DFT results

With DFT-HSE06, we obtain for the (11-20) surface of Ti3VC2Sb2 (space group P3m1) (8.0 Å film) a calculated Eg of 0.00 eV. Calculations on Ca1 Ge2 Mg1 Zn1 (space group F222, #22) with DFT-r2SCAN yield a calculated Eg of 0.00 eV. With WC, we obtain for a thin (112̄0)-oriented layer of Al1 Co1 Rh2 (thickness ~8 Å, Pt replacing the outermost Al atoms) a calculated Eg of 0.00 eV. With HSE12, we obtain for ordered Mg₀.₈Zn₀.₂Y (space group P4/mmm, #123) a calculated Eg of 0.00 eV.